DFT results

tetragonal ScSb3S6 (P4/mmm, No. 123) / r2SCAN+rVV10 / volume 21.8 Å³ per atom